Ru(0001)/Ru₂Al₃(110) junction between hcp Ru and Os₂Al₃-type Ru₂Al₃, layers listed bottom to top, 15:3 commensurate supercell, up to 1.8% strain, close-packed directions misaligned by 25° between successive crystals
functional: r²SCAN
remark: this method missed its lab check; an idealized interface
work of adhesion (between the lower Ru and the upper Ru2Al3): 4.06 J/m²

coincidence interface of Ru(0001) with Ta-terminated WC-type TaN(0001), coincidence-site match of 16:13 surface cells, θ = 13.9°, TaN strain 2.2%, 2.2%
functional: r2SCAN+rVV10
remark: the same calculation in r2SCAN missed its lab check; an idealized interface
work of adhesion: 6.32 J/m²